First-principles data

DFT (r2SCAN) gives an isolated O solute atom in C4Sc3Ti3 (space group C2/m, #12) a heat of solution of O on C's site of -6.53 eV, a heat of solution of O on C's site at saturation of 0.32 eV and a change of volume by one atom of O on C's site of -3.1 Å³.
DFT (r2SCAN) predicts that a dilute O solute in Sc4Hf8Ta4C15 (space group R-3m) has a heat of solution of O on C's site of -5.69 eV, a heat of solution of O on C's site at saturation of 1.05 eV and a change of volume by one atom of O on C's site of -1.0 Å³.
DFT (r2SCAN) gives an isolated O solute atom in Al4C5Zr2 (space group R-3m, #166) a heat of solution of O on C's site of -6.28 eV, a heat of solution of O on C's site at saturation of -1.02 eV and a change of volume by one atom of O on C's site of -4.4 Å³.
DFT (r2SCAN) gives an isolated O solute atom in orthorhombic chrome carbide a heat of solution of O on C's site of -1.93 eV, a heat of solution of O on C's site at saturation of 2.13 eV and a change of volume by one atom of O on C's site of 4.1 Å³.